YRhInGa4 (P4/mmm) by PBEsol+DMFT => largest persistent d-electron local moment in the paramagnet 0.000 μB, max. d-shell μ_inst 1.159 μB
V3Se4 (C2/m) by PBEsol+DMFT => largest persistent d-electron local moment in the paramagnet 2.389 μB, max. d-shell μ_inst 2.724 μB
Hf2FeIr2CuGa2 (P-4m2), zirconium atom occupying a hafnium lattice site, 25% Zr substitution by PBEsol+DMFT => largest persistent d-electron local moment in the paramagnet 0.780 μB, max. d-shell μ_inst 1.831 μB
MgTl2CoF6 (Fm-3m), gallium atom occupying a cobalt lattice site, 1/4 substitution by PBEsol+DMFT => largest persistent d-electron local moment in the paramagnet 2.960 μB, max. d-shell μ_inst 2.968 μB
Mg4NiCu (P4/mcc), lithium atom occupying a magnesium lattice site, 12.5% Li substitution by PBEsol+DMFT => largest persistent d-electron local moment in the paramagnet 0.027 μB, max. d-shell μ_inst 0.834 μB
Ta3Ru (Fm-3m) by PBEsol+DMFT => largest persistent d-electron local moment in the paramagnet 0.077 μB, max. d-shell μ_inst 1.535 μB, quasi-particle mass in units of the bare band mass 1.033
SrCa2Cr3Ni3P6 (F222) by PBEsol+DMFT => largest persistent d-electron local moment in the paramagnet 0.693 μB, max. d-shell μ_inst 2.083 μB, quasi-particle mass in units of the bare band mass 1.484
ordered TaW0.5Mo0.5N2 (P2/m) by PBEsol+DMFT => largest persistent d-electron local moment in the paramagnet 0.119 μB, max. d-shell μ_inst 1.637 μB